Task: estimate the r2SCAN+rVV10 result for O2 adsorbed on fluorinated α-Al2O3(0001), with 15.3 bridging F per nm² (coverage 0.73 per nm², intact).
Answer: shortest nonbonded distance from adsorbate O to surface F 3.00 Å and largest change in O-O bond length on adsorption 0.000 Å